Ga6Si5 (R-3c)
functional: HSE06
remark: without LO-TO splitting
highest zone-center phonon frequency: 427 cm-1

SnVS4 (P2/m)
functional: rVV10
density of states within about 0.2 eV of the Fermi level: 0.479 states/eV per atom
spin polarisation near the Fermi level: 59.54 %
shear modulus (Hill average): 22.64 GPa
Young's modulus (Hill average): 57.78 GPa
largest spin moment on one atom: 0.781 μB
Poisson's ratio (Hill average): 0.276

Sr2NiCuAs2 (P-6m2), same cell size and shape as Sr2NiCuP2
functional: r2SCAN
resistivity from phonons at 300 K (in the basal plane): 12.18 μΩ cm
electron-phonon coupling constant λ: 0.192
electrons' mean free path at 300 K: 13.10 nm

CsNaCdS2 (I-4m2)
functional: r2SCAN
static dielectric constant: 10.6

Nb3TiMo4 (P4/mmm)
functional: PBEsol
bulk modulus: 220 GPa

antimony selenobromide (SbSeBr) (P21/m)
functional: HSE06+D3
remark: without LO-TO splitting
highest zone-center phonon frequency: 230 cm-1

RaS2 (C2/c)
functional: HSE06
lattice constant a: 9.501 Å
lattice constant b: 4.909 Å
lattice constant c: 9.333 Å
density: 5.015 g/cm³
mean distance to the nearest neighbour: 2.490 Å
β of the conventional cell: 118.0 °

BAl4As4Sb (Imm2)
functional: PET-MAD-S 1.6+D3(BJ) (machine-learned potential)
volume: 21.8 Å³/atom

SmCu2Ge2 (I4/mmm)
functional: PBEsol+SOC
remark: not the ground state
density of states within about 0.2 eV of the Fermi level: 1.949 states/eV per atom
largest spin moment on one atom: 5.322 μB
largest orbital moment on one atom, in size: 1.942 μB

CdMgZnSSe2 (Cc)
functional: HSE06
formation energy: -1.04 eV/atom

CsSnSbBr6 (P312)
functional: MACE-MPA-0 (machine-learned potential)
shear modulus (Hill average): 2.66 GPa
Young's modulus (Hill average): 7.23 GPa
elastic constant C11: 14.56 GPa
elastic constant C12: 9.43 GPa
elastic constant C13: 5.32 GPa
elastic constant C33: 10.06 GPa

Li2ZnGeS2Se2 (C2)
functional: PBEsol
remark: without LO-TO splitting
highest zone-center phonon frequency: 402 cm-1

Ti2ZnSi (P4/mmm)
functional: HSE06
theoretical band gap: 0.00 eV

Sr3CaO8 (P2)
functional: PBEsol
mean electronic relative permittivity: 3.410
long-wavelength refractive index (mean over directions): 1.847

Ga4AlPAs4 (R3m)
functional: PBEsol
formation energy: -0.35 eV/atom

Sc3Al2N5 (R-3m)
functional: CHGNet 0.3.0+D3(BJ) (machine-learned potential)
volume: 9.9 Å³/atom